r2SCAN on HSE06 geometries run on 4H-carborundum, B-on-Si substitution next to an O-on-C substitution (B_{Si}–O_{C}), 4H polytype, charge 0, spin 1/2, on the hexagonal site of C and the quasi-cubic site of Si, about Cs symmetry, nucleus: C with 4 Si at 1.88 to 1.90 Å, 4.4 Å from the atom with the most spin, mean of 2 alike (remark: in a test radical the isotropic part was over 25% off the all-electron value) finished: ¹³C Fermi contact term a = 25.1 MHz, anisotropic ¹³C HFC A_aniso (A∥ = A_iso + 2A_aniso) = 0.89 MHz
B2GP-PLYP-D3(BJ)//ωB97X-D3(BJ) run on gas-phase ion-pair formation e⁻ + IMe → C4H5N2⁻ (SMILES C[N+]1=[C-][N]C=C1) + CH3⁺ + e⁻, parent molecule: 1,3-dimethylimidazol-2-ylidene (remark: not checked against measurements) finished: thermochemical threshold at 0 K = 11.22 eV
r2SCAN+rVV10 run on amorphous Si2N2O surface terminated with 1.7 NH2, 3.4 OH and 3.4 NH groups per nm², reaction N-H* + Si2H6 → N-SiH2(SiH3)* + H2, 1.18 nm² supercell (remark: not checked against measurements; its edge-sharing tetrahedra may be unusually reactive; one patch of a glass that a learned potential made; the slab has a lower form) finished: energy of the adsorbed products relative to the separated reactants = -0.43 eV, overall energy change of reaction from isolated reactants to isolated products = -0.44 eV
one-shot HSE06 on r2SCAN+rVV10 orbitals and geometries run on a free-standing (-101) film of 8 cation layers cut from monoclinic (P21/c) HfO2, with 4 H2O taken up on each face per 35 Å² cell (remark: not checked against measurements) finished: relative energy (references: bulk monoclinic P21/c and free H2O, 0 K) = -103.6 meV per cation
rev-vdW-DF2//r2SCAN+rVV10 run on bare TiN(100), HfCl4 adsorbed on a full inhibitor layer of butanethiol (bound by BuSH → C4H9S* + ½ H2; 5.6 per nm²), 1.78 nm² cell (remark: not checked against measurements; the reference layer relaxed to a lower form) finished: adsorption energy of the intact molecule, negative when bound = -0.28 eV
transition-state theory on r2SCAN+rVV10 run on amorphous Ta2O5 with 4.7 OH per nm², RuO4 adsorbed, 1.27 nm² cell, gas at 10 Pa (remark: not checked against measurements; one patch of a glass that a learned potential made; the slab has a lower form) finished: log10 θeq of the intact molecule at 250 °C, neglecting reactions = -5.2
CCSD(T)//ωB97X-D3(BJ) run on the gas-phase dissociative electron attachment e⁻ + H2Se → SeH⁻ + H (remark: not checked against measurements) finished: thermochemical threshold at 0 K = 1.17 eV
ωB97M-V//ωB97X-D3(BJ) run on gas-phase dissociative electron attachment e⁻ + Ta(NtBu)Br3 → Ta(NtBu)Br2 + Br⁻ (remark: not checked against measurements) finished: thermochemical threshold at 0 K = 0.90 eV
DD-PBE0 on HSE06 geometries run on diamond cubic Si in Fd-3m, C on Si's site next to Pt on Si's site, charge -1, spin 1/2, about Cs symmetry, nucleus: C with 3 Si at 1.93 Å and 1 Pt at 2.19 Å, part of the defect, 2.19 Å from the atom with the most spin finished: ¹³C Fermi contact term a = -4.48 MHz, anisotropic ¹³C HFC A_aniso (A∥ = A_iso + 2A_aniso) = 2.12 MHz, local spin population from Voronoi analysis = 0.023 electrons
GGA-PBEsol run on zinc-blende boron monophosphide in F-43m, As in an interstitial position (As_{i}), q = -1 (remark: from a small supercell, whose images affect the defect strongly) finished: distance between As and its nearest B neighbour = 1.95 Å, As–B stretching force constant for the nearest B atom = 14.7 eV/Å², d(As–B) for the 2nd closest B atom = 1.99 Å, bond-stretching force constant between arsenic and its 2nd closest boron atom = 11.8 eV/Å², distance between As and its nearest P neighbour = 2.09 Å, As–P stretching force constant for the nearest P atom = 20.6 eV/Å²
HSE run on α-quartz silicon dioxide in P3221, Zr-on-Si substitution next to a missing O atom (Zr_{Si}–v_{O}), charge +1, spin 1/2, about C1 symmetry, nucleus: O with 2 Si at 1.58 to 1.64 Å, 1.58 Å from the atom with the most spin (remark: this charge is never the stable one) finished: ¹⁷O isotropic hyperfine coupling constant = -36.9 MHz, anisotropic part b of the ¹⁷O hyperfine interaction (A∥ = a_iso + 2b) = -11.9 MHz, ¹⁷O quadrupolar coupling constant CQ = -5.29 MHz, EFG asymmetry (Vxx − Vyy)/Vzz = 0.37, local spin population from Voronoi analysis = 0.073 electrons, s-projected spin magnetization within the atom's PAW sphere = 0.005 electrons
RPBE run on Cu4/Ag(111), adsorption only, no surface reaction (remark: the same calculation in r2SCAN+rVV10 missed its lab check) finished: energy of the heaped or upright form less the flat-lying form = 0.18 eV
r2SCAN on rescaled PBEsol geometries run on cobalt monoaluminide (CoAl) in Pm-3m, freestanding [111]-oriented nanowire, 0.64 nm in diameter,, longitudinal transport at 300 K, one 14-atom Al7Co7 unit per period (remark: not checked against measurements; very sensitive to the Fermi level) finished: ballistic quantum conductance at ΔEF = -0.2 eV = 1.70 G₀, ballistic quantum conductance at ΔEF = -0.1 eV = 1.29 G₀, ballistic quantum conductance at ΔEF = +0.1 eV = 3.33 G₀, ballistic quantum conductance at ΔEF = +0.2 eV = 3.66 G₀
LAK run on W in Im-3m, r2SCAN structure finished: ρλ at constant λ = 10.2 ×10⁻¹⁶ Ω m²
PBEsol (partly with r2SCAN force constants) + T-matrix and Boltzmann transport run on germanium (Ge), substitutional Al (Al_{Ge}), -1 charge state, 1 × 10²⁰ defects per cm³, excluding phonon scattering by free carriers (remark: the same calculation in r2SCAN missed its lab check on dopants that give free carriers; the host's gap nearly or wholly closes in this functional) finished: κL (300 K, defect mass perturbation only) = 45.8 W m-1 K-1, phonon thermal conductivity at 300 K with defect-induced force-constant changes but no mass difference = 44.1 W m-1 K-1
GGA-PBEsol run on interstitial O at the (113) twin boundary in C54 TiSi2, one solute atom per 0.72 nm², with a the shortest axis and c the longest (remark: not checked against measurements) finished: segregation energy at the most stable site, relative to an interstitial site in bulk TiSi2 (negative = favourable) = -2.04 eV
r²SCAN run on amorphous In-Ga-Zn-O (In:Ga:Zn = 3:1:1), O atom (bonded to 2 In, 1 Ga and 1 Zn at 1.86 to 2.29 Å), defect-free quenched configuration #1 (remark: such values missed their lab check; a learned potential made the glass; the sign means little, as η is near 1) finished: C_Q(¹⁷O) = -3.08 MHz, electric-field-gradient (EFG) asymmetry η = 0.94
HSE run on single O-for-Cl substitution in a free-standing monolayer of beta-ZrNCl (remark: not checked against measurements) finished: formation energy when neutral (from O2 gas and Cl2 gas) = 1.27 eV
RPBE//rev-vdW-DF2 run on the reaction HiPr-amd* → iPr-amd* + H* on Cu(111), HiPr-amd: N,N'-diisopropylacetamidine, iPr-amd: N,N'-diisopropylacetamidinate (remark: not checked against measurements) finished: reaction energy relative to isolated adsorbed species, without coadsorbate interactions = 0.55 eV
r2SCAN+rVV10 run on ZnO:Mg (33.3 cat%), layered hexagonal structure with the layers fixed flat, zero stress, one Zn32Mg16O48 special quasirandom structure (SQS) finished: Zn effective coordination number = 4.6, mean Zn bond length = 2.037 Å, Mg effective coordination number = 4.8, mean Mg bond length = 2.029 Å, O effective coordination number = 4.7, mean O bond length = 2.034 Å
r²SCAN run on amorphous In-Ga-Zn-O (In:Ga:Zn = 1:1:2), In atom (neighbours O at 2.11, 2.12, 2.17, 2.24 and 2.31 Å; nearest metal In at 3.27 Å; 2.46 Å from the defect) at an O vacancy (charge +1; the missing O was bonded to 2 In and 2 Zn; nearest metals Zn at 1.9 Å, In at 2.0 Å, In at 2.5 Å, Zn at 3.0 Å and Ga at 3.4 Å) (remark: not checked against measurements; a learned potential made the glass; this method's Ga and In couplings were 30 to 70% too small in two measured radicals; the isotropic part lacks core polarization; this form is never the stable one in HSE06) finished: ¹¹⁵In isotropic hyperfine coupling constant = 136 MHz, principal value of A(¹¹⁵In) with the smallest magnitude = 128 MHz, principal hyperfine parameter Aii of ¹¹⁵In (second largest in magnitude) = 129 MHz, principal hyperfine parameter Aii of ¹¹⁵In (largest in magnitude) = 151 MHz
LAK on r2SCAN geometries run on amorphous Ga-Zn oxide (Ga:Zn = 1:2), Zn atom (bonded to 4 O at 2.02 to 2.12 Å), defect-free, quenched sample 1 (remark: such values missed their lab check; a learned potential made the glass) finished: C_Q(⁶⁷Zn) = -14.7 MHz
ωB97M-V//ωB97X-D3(BJ) run on the reactant complex of the gas-phase ligand exchange MoCl5 + SiH(CH3)3 → MoHCl4 + SiCl(CH3)3, doublet (remark: not checked against measurements) finished: ΔH(298 K) relative to separated reactants = -40.3 kJ/mol
ωB97M(2) with measured sublimation enthalpies run on Mo(s) growth from the gas-phase reactants Mo(CO)6 + 3 O2 with 6 CO2 as the gaseous by-product (remark: the same calculation in ωB97M-V missed its lab check) finished: enthalpy of reaction at 298 K = -14.39 eV
r²SCAN run on α-beryllia, C in an interstitial position (C_{i}), ground-state configuration along the migration path (remark: a rival form or path lies close; not checked against measurements) finished: lowest principal value of the elastic dipole tensor for q = -2, EF = E_VBM (positive = expansive) = 17.0 eV, middle principal elastic dipole moment at charge -2, Fermi level at VBM (sign convention: positive expands the crystal) = 27.5 eV, largest principal value of the elastic dipole tensor in charge state -2 with the Fermi level at the VBM (positive for lattice expansion) = 39.4 eV
ωB97M-V//ωB97X-D3(BJ) run on gas-phase fragmentation of VF3⁺ to F⁺ and neutral VF2 (remark: not checked against measurements) finished: ΔE_diss(0 K) = 12.35 eV
r2SCAN-D4//ωB97X-D3(BJ) run on the gas-phase dissociation CaI2 → CaI + I (remark: not checked against measurements) finished: 0 K bond dissociation energy = 3.72 eV
r²SCAN run on zinc(II) oxide (ZnO), P-on-O substitution (P_{O}) (remark: this charge state isn't settled) finished: P site-projected magnetic moment inside the PAW augmentation sphere, defect charge +4 = 0.07 Bohr magnetons, P site-projected magnetic moment inside the PAW augmentation sphere, defect charge 0 = 0.27 Bohr magnetons
transition-state theory on optB88-vdW//r2SCAN+rVV10 run on Cu2O(100) with 5.6 bridging OH per nm² (a model of copper's native oxide), reaction SiMe3(NMe2) → SiMe3* + NMe2* (with further changes of bonds; SiMe3(NMe2) = (dimethylamino)trimethylsilane), 1.43 nm² cell, gas at 10 Pa (remark: r2SCAN+rVV10 missed its lab check on sticking probabilities; other bonds change too; with estimated vibrations) finished: log10 of the net rate per site in s⁻¹ at 150 °C, ignoring competing reactions = -9.4, log10 of the net rate per site in s⁻¹ at 250 °C, ignoring competing reactions = -8.0, log10 of the net rate per site in s⁻¹ at 350 °C, ignoring competing reactions = -7.0, log10 of the net rate per site in s⁻¹ at 450 °C, ignoring competing reactions = -6.3
r²SCAN run on substitutional Na on the Ru site in amorphous Ru37Ta37N26, averaged over sites (remark: not checked against measurements; a learned potential made the glass; some hops differ from the host atom's; only 2 sites gave a value; sites were chosen for an easy hop of the host's atom) finished: attractive interaction energy with a neighbouring Ru vacancy (negative if repulsive) = 0.63 eV
dielectric-dependent range-separated hybrid r2SCAN run on vanadium on Hf's site in free-standing monolayer 1T-HfS2 finished: most stable charge state for EF at midgap = -1 e, largest stable q (signed) = 2 e, lower end of the range of stable charges = -2 e
r²SCAN run on tantalum metal (Ta) in Im-3m, uniaxial strain εzz, z ⊥ (111), εxx = εyy = εxy = 0 (remark: past the first instability in r2SCAN) finished: in-plane normal stress component parallel to [1-10] at the stress maximum (positive if tensile) = 26.2 GPa, tension-positive in-plane direct stress at right angles to [1-10] at the highest stress reached = 26.2 GPa, shortest Ta–Ta bond length at peak stress among bonds present in the unstrained crystal = 3.02 Å, largest separation of initially neighboring tantalum atoms at the highest stress reached = 4.06 Å